Computed values

r2SCAN gives Sc6MnSn2 [No. 189] a reflectivity (450 nm) of 43 %, a reflectivity (550 nm) of 45 %, a reflectivity (633 nm) of 44 % and a reflectivity (650 nm) of 44 %.